Calculated properties

DFT (r2SCAN) run on Ba4MgIn2 (R-3m) finished: mean Ba Bader volume = 36.9 Å3, mean Mg Bader volume = 36.4 Å3, mean In Bader volume = 62.9 Å3
DFT (r2SCAN) run on ScCo4Al (F-43m) finished: ΔEf = -0.26 eV per atom